formula & system & method & remark & ΔE$_{B}$(O 1s, initial state) with respect to the pristine-film O average [eV] & ΔE$_{B}$(O 1s, initial state) with respect to the same site in the defect-free cell [eV] \\
\hline
amorphous InGaZnO$_{4}$ quenched at 270 K/ps & O atom (bonded to 2 Ga and 1 Zn; 3.53 Å from the defect) at an O vacancy (charge 0; the missing O was bonded to 2 In and 2 Zn; nearest metals In at 1.4 Å, Zn at 2.0 Å, Zn at 2.0 Å, Zn at 3.3 Å and Ga at 3.3 Å) & r2SCAN & not checked against measurements; a learned potential made the glass; the structure isn't a minimum in HSE06; includes a lasting rearrangement of the glass; with the core hole its sign may differ & 0.14 & -0.04 \\